{"formula": "Nb4Rh5Zn", "sg": "P4/mmm", "xc": "r2SCAN meta-GGA", "zz component of the Zn electric-field-gradient tensor in its principal axis system [×10²¹ V/m²]": -0.36, "Zn quadrupolar asymmetry parameter η_Q": 0.00, "magnitude of e²qQ/h at the Zn site [MHz]": 1.05, "highest-frequency Zn NQR line [MHz]": 0.315}
{"formula": "PbMgSn2Br8", "sg": "P2/m, No. 10", "xc": "r²SCAN+rVV10", "zz component of the Pb electric-field-gradient tensor in its principal axis system [×10²¹ V/m²]": -8.06, "Pb quadrupolar asymmetry parameter η_Q": 0.83, "zz component of the Mg electric-field-gradient tensor in its principal axis system [×10²¹ V/m²]": 0.31, "Mg quadrupolar asymmetry parameter η_Q": 0.44, "magnitude of e²qQ/h at the Mg site [MHz]": 1.48, "highest-frequency Mg NQR line [MHz]": 0.430}
{"formula": "BaSbBr", "sg": "P2_1/m, No. 11", "xc": "r²SCAN+rVV10", "zz component of the Ba electric-field-gradient tensor in its principal axis system [×10²¹ V/m²]": -3.05, "Ba quadrupolar asymmetry parameter η_Q": 0.73, "magnitude of e²qQ/h at the Ba site [MHz]": 17.4, "highest-frequency Ba NQR line [MHz]": 9.43, "zz component of the Sb electric-field-gradient tensor in its principal axis system [×10²¹ V/m²]": -49.2, "Sb quadrupolar asymmetry parameter η_Q": 0.18}
{"formula": "Hf5Zn4Al", "sg": "P4/mmm, No. 123", "xc": "r2SCAN meta-GGA", "zz component of the Al electric-field-gradient tensor in its principal axis system [×10²¹ V/m²]": -1.56, "Al quadrupolar asymmetry parameter η_Q": 0.00, "magnitude of e²qQ/h at the Al site [MHz]": 5.52, "highest-frequency Al NQR line [MHz]": 1.66}
{"formula": "BaTiO3", "sg": "C2/c, No. 15", "xc": "r2SCAN meta-GGA", "zz component of the Ti electric-field-gradient tensor in its principal axis system [×10²¹ V/m²]": -3.61, "Ti quadrupolar asymmetry parameter η_Q": 0.88, "magnitude of e²qQ/h at the Ti site [MHz]": 21.6, "highest-frequency Ti NQR line [MHz]": 4.24}
{"formula": "LiTlZn2Br6", "sg": "C2/c, No. 15", "xc": "r²SCAN+rVV10", "zz component of the Li electric-field-gradient tensor in its principal axis system [×10²¹ V/m²]": -0.058, "Li quadrupolar asymmetry parameter η_Q": 0.69, "magnitude of e²qQ/h at the Li site [MHz]": 0.056, "highest-frequency Li NQR line [MHz]": 0.030, "zz component of the Tl electric-field-gradient tensor in its principal axis system [×10²¹ V/m²]": -9.51, "Tl quadrupolar asymmetry parameter η_Q": 0.23}
{"formula": "Ba2Pt4Sb3As", "sg": "P-4m2, No. 115", "xc": "r2SCAN meta-GGA", "zz component of the Ba electric-field-gradient tensor in its principal axis system [×10²¹ V/m²]": 0.82, "Ba quadrupolar asymmetry parameter η_Q": 0.80, "magnitude of e²qQ/h at the Ba site [MHz]": 4.71, "highest-frequency Ba NQR line [MHz]": 2.59, "zz component of the As electric-field-gradient tensor in its principal axis system [×10²¹ V/m²]": -11.0, "As quadrupolar asymmetry parameter η_Q": 0.00}
{"formula": "Tl3O4", "sg": "Fd-3m, No. 227", "xc": "r2SCAN meta-GGA", "zz component of the O electric-field-gradient tensor in its principal axis system [×10²¹ V/m²]": 4.17, "O quadrupolar asymmetry parameter η_Q": 0.00, "magnitude of e²qQ/h at the O site [MHz]": 2.58, "highest-frequency O NQR line [MHz]": 0.775}